Compound, Symmetry, System, Functional, Electronic density of states near the Fermi level (within about 0.2 eV) [states/eV per atom], E_strained − E_unstrained [meV/atom], Average in-plane stress (σ_xx + σ_yy)/2 (tensile > 0) [GPa]
Ge3Si2C, I-4m2, +0.5% biaxial strain in the (001) plane, GFN1-xTB (tight binding), 0.050, 0.414, 0.691